Task: estimate the r²SCAN result for H interstitial near the amorphous HfO2/amorphous In3GaZn2O8 interface (6.2 Å into the amorphous HfO2 from interface 2, bonded to 1 O at charge +1, bonded to 3 Hf at charge -1) (remark: one site in one model; one charge is only metastable; the H stays a proton, with its electrons on the stack's own atoms; a charge may be bound only by the small cell; the same calculation in HSE06 missed its lab check).
Answer: Fermi level above the amorphous In3GaZn2O8 VBM at which charge states +1 and 0 have equal formation energy 4.94 eV